Simulation summary

When a neutral missing P atom (next to 4 Al) in GaAlP2 [#115] (32 atoms per supercell, pure elements as reference) is calculated with PET-OMat-S (machine-learned potential), the defect formation energy is 3.78 eV. When Ga substituting for Sn (3-fold site) in Sn4As3 [R-3m] (1 in 16) is calculated with PBE (remark: doubtful: the average over energy may be far from the value at the Fermi level itself, and can even change the other way), the density of states within about 0.4 eV of the Fermi energy is 0.370 states/eV per atom. We ran PW91 on phi-AgIn2 [#140] (remark: doubtful: it includes the strain energy of another functional's geometry) and found that its enthalpy of formation is -0.03 eV/atom. When Li4Mg3Hg [#229] is calculated with PBE, the bulk modulus B is 28 GPa. When the (001) surface plane of NbPdSi [#62] (7.5 Å thin film) is calculated with PET-OMAD-S (machine-learned potential), the E_surf is 2.35 J/m2. When the (110) surface plane of YCu [#221] (12.3 Å thin film) is calculated with r2SCAN, the density of states within about 0.2 eV of the Fermi energy is 0.734 states/eV per atom. We ran PET-OMat-S (machine-learned potential) on the (001) surface plane of orthorhombic LaLuO3 (8.7 Å thin film) and found that its E_surf is 1.11 J/m2. When the (110) surface plane of Pd [#225] (6.8 Å thin film) is calculated with PBE (remark: doubtful: it includes the strain energy of another functional's geometry), the E_surf is 1.56 J/m2. When Pd (fcc, Fm-3m) is measured, the mean surface energy is 2.1 J/m². When PtAuSn2 [#164] is calculated with r2SCAN, the enthalpy of formation is -0.36 eV/atom. When Mg4SnSiO8 [F-43m] is calculated with PBE, the calculated energy gap is 3.21 eV. When Al substituting for Si (site 3 of 15) in GeSi15 [Cm] (1 in 45) is calculated with PBEsol, the calculated ε(lowest unoccupied) − ε(highest occupied) is 0.000 eV. We ran SevenNet-0 (machine-learned potential) on the (11-20) surface of NiAs-type CrTe [P63/mmc] (4.0 Å film) and found that its E_surf is 0.29 J/m2. We ran r2SCAN on the (10-10) surface plane of HfTi2C3 [#164] (5.5 Å thin film) (remark: doubtful: it includes the strain energy of another functional's geometry) and found that its E_surf is 4.26 J/m2. We ran r2SCAN on a neutral Si-on-Ge antisite (site 1 of 2) in SiGe5N8 [I-4] (28-atom cell) and found that its calculated widest band gap in the vicinity of the Fermi level is 2.593 eV and its calculated ε(lowest unoccupied) − ε(highest occupied) is 2.593 eV. When the (11-20) surface plane of Ta2CAl [#166] (7.7 Å thin film) is calculated with MS2, the work function Φ is 3.76 eV. We ran PBEsol+U on a (100)-oriented film of TiNbO4 (thickness ≈ 10 Å, indexed as {110} in the underlying tetragonal cell) and found that its density of states within about 0.2 eV of the Fermi energy is 0.314 states/eV per atom. When a neutral missing Ni atom (site 2 of 2) in MgNi4S8 [#166] (26 atoms per supercell, pure elements as reference) is calculated with LDA (remark: doubtful: it includes the strain energy of another functional's geometry), the defect formation energy is 2.17 eV. When Cl substituting for S (next to 3 W) in WMoS4 [P-6m2] (1 in 16) is calculated with r2SCAN+rVV10 (remark: doubtful), the total spin magnetic moment of the cell is 0.139 μB and the highest spin magnetic moment among all atomic sites is 0.040 μB. We ran r2SCAN on the (110) surface of NbN [I41md] (7.1 Å film) and found that its VBM depth below vacuum is 2.76 eV. We ran PBE on the (11-20) surface of CuPt-ordered InGaP2 [R3m] (6.0 Å film) (remark: doubtful: it includes the strain energy of another functional's geometry) and found that its E_surf is 0.65 J/m2. We ran LDA on In substituting for Fe (site 2 of 3) in MnFe5Se6 [P-3m1] (6.67% In) (remark: doubtful) and found that its lattice constant a is 3.654 angstrom, its cell length c is 15.12 angstrom, its average distance from the dopant site to its 8 nearest neighbors is 2.652 angstrom and its volume change per atom is 7.303 %. When the (110) surface plane of rock-salt CaO [#225] (13.3 Å thin film) is calculated with LDA, the E_surf is 1.78 J/m2. When CaO (Fm-3m) is measured, the mean surface energy is 1.31 J/m² (heat of solution). When a P dopant on an O site (site 1 of 3) in MoSn3O8 [#65] (6.25% P doping) is calculated with PBEsol (remark: doubtful), the highest spin magnetic moment among all atomic sites is 0.200 μB. We ran r2SCAN on the (10-10) surface of AgZn2 [P63/mmc] (4.4 Å film) and found that its E_surf is 0.97 J/m2.